DFT results

Crystal & Symmetry & Case & Functional & DMFT spectral gap in the paramagnetic state [eV] & max. long-lived local moment mz (DMFT, PM phase) [Bohr magnetons] & Largest single-axis instantaneous local moment from dynamical mean-field theory [Bohr magnetons] \\
\hline
VReF6 & P4/mmm & double counting: following, kelvin: 600 & PBEsol+DMFT at 600 K, paramagnetic & 0.0 & 2.9 & 3.00 \\